First-principles data

* tetragonal Sn (101)/hexagonal PtSb (10-10) interface, fit 3: r2SCAN+rVV10 separation work 1.29 J/m2, shortest distance across the interface 2.75 angstrom, ΔΦ (Sn relative to PtSb) -0.534 eV